First-principles data

Task: estimate the r2SCAN+rVV10 result for a free-standing (100) film of 6 cation layers cut from polar orthorhombic (Pca21) ZrO2 (polar axis c, bare) (remark: not checked against measurements).
Answer: layer-resolved ECoN averaged over both slab faces, cation layer 1 from the surface 4.8, layer-resolved ECoN averaged over both slab faces, cation layer 2 from the surface 6.0 and layer-resolved ECoN averaged over both slab faces, cation layer 3 from the surface 6.4

Q: What does r2SCAN+rVV10 give for a freestanding HfO2 membrane with (100) faces and 6 cation layers, derived from the antipolar orthorhombic Pbca polymorph (Miller indices refer to a 10.0 × 5.2 × 5.0 Å cell, 1 O per 26 Å² cell on each surface replaced by 2 Cl each) (remark: not checked against measurements)?
A: The layer-resolved ECoN averaged over both slab faces, cation layer 1 from the surface is 6.2, the layer-resolved ECoN averaged over both slab faces, cation layer 2 from the surface is 6.8 and the layer-resolved ECoN averaged over both slab faces, cation layer 3 from the surface is 6.9.

Q: What does r2SCAN+rVV10 give for an unsupported 6-cation-layer Hf0.5Zr0.5O2 (010) slab cleaved from the monoclinic P21/c phase (alternating Hf and Zr planes, 2 O per surface per 27 Å² cell replaced by 2 F each) (remark: not checked against measurements)?
A: The layer-resolved ECoN averaged over both slab faces, cation layer 1 from the surface is 6.5, the layer-resolved ECoN averaged over both slab faces, cation layer 2 from the surface is 6.7 and the layer-resolved ECoN averaged over both slab faces, cation layer 3 from the surface is 6.7.